At the r2SCAN level, La3Pt4 (R-3) shows a ΔE_f of -1.23 eV per atom.
At the r²SCAN+U level, CaFeLaO6Sn (Pc) shows a G-modulus of 81 GPa and a modulus of elasticity in tension of 211 GPa.
At the r2SCAN level, LiLuO2 (I41/amd) shows a bulk modulus B of 112 GPa.
According to r²SCAN+rVV10, In4Se8Sn (R3m) has a r2SCAN phonon thermal conductivity in the a direction at room temperature from Boltzmann transport theory of 1.63 W/(m·K), a κ_lat,b (300 K, BTE, r2SCAN) of 1.63 W/(m·K), a κ_L,c(300 K) from DFT (r2SCAN) + phonon BTE of 1.78 W/(m·K), a cutoff MFP giving half of the total lattice thermal conductivity at room temperature by the BTE with the r2SCAN meta-GGA of 61.2 nm, a direction-averaged phonon thermal conductivity of the isotopically pure crystal at room temperature from the Boltzmann transport equation with r2SCAN of 1.69 W/(m·K) and a four-phonon contribution to the total scattering rate of heat-carrying phonons at room temperature (BTE, r2SCAN) of 8.8 %.
According to r²SCANh, Mg2CdSe3 (Cc) has a calculated band-gap energy of 3.02 eV.
At the r²SCAN's bands fitted to HSE06's (with spin-orbit coupling) level, BrSe3Te2 (P-1) shows a band gap used in the calculation (HSE06 with spin-orbit coupling) of 1.16 eV.
At the r²SCAN+rVV10 level, Ag3Cu7 (P4/mmm) shows a volume of 13.0 Å3/atom.
According to the bands' velocities (r²SCAN, with PBEsol's spin-orbit correction), Ag6MgSn (Pmm2) (spin-orbit: if heavy) has a r2SCAN plasma frequency of 6.83 eV.